First-principles data

- LaCoSi₃ (Fmm2): GGA-PBEsol (remark: doubtful: it relaxed to a cell whose proportions differ from the given one's by over 8%) electronic DOS in a window of about ±0.4 eV centered on the Fermi energy 0.363 states/eV per atom, highest Γ-point phonon frequency of the simulation cell 380.9 cm-1
- Cr₅NiPt₂N₂ (I4/mmm): r²SCAN electronic DOS in a window of about ±0.4 eV centered on the Fermi energy 0.864 states/eV per atom, DOS spin polarization near E_F 47.79 %, highest Γ-point phonon frequency of the simulation cell 588.3 cm-1, largest atomic spin magnetic moment 2.448 μB